Computed values

crystal & system & functional & remark & result \\
\hline
Mo(CO)3 adsorbate on Mo5Si3(110), Si-terminated & - & rev-vdW-DF2 & - & q_Bader(ads) -0.57 e; adsorption-induced work function change at a coverage of one adsorbate per 1.01 nm² 0.50 eV; highest unscaled harmonic adsorbate frequency ω_max 1977 1/cm \\
cyclo-CCH(O)CH2CH2CCHCH2CH2 adsorption structure on Rh(111) & - & rev-vdW-DF2 & - & q_Bader(ads) -0.68 e; adsorption-induced work function change at a coverage of one adsorbate per 1.01 nm² -1.06 eV; highest unscaled harmonic adsorbate frequency ω_max 2998 1/cm \\
atomic H adsorbed on Mo(110) & - & rev-vdW-DF2 & - & q_Bader(ads) -0.46 e; adsorption-induced work function change at a coverage of one adsorbate per 1.12 nm² 0.00 eV; highest unscaled harmonic adsorbate frequency ω_max 1160 1/cm \\
NbCl5 adsorbed on the amorphous Al2O3 surface carrying 7.2 OH per square nanometre & 0.90 intact molecules per nm² & r2SCAN+rVV10 & one small patch, and a learned potential made the glass; the surface is metastable, as it has a lower form & total Bader charge summed over the adsorbate atoms, net of nuclear charge -0.14 e; vacuum energy level shift on adsorption 0.82 eV \\